When the (100) surface plane of Co$_2$FePt in No. 119 (7.2 Å film) is calculated with HSE06 (remark: doubtful: it includes the strain energy of another functional's geometry), the surface energy is 1.63 J/m2.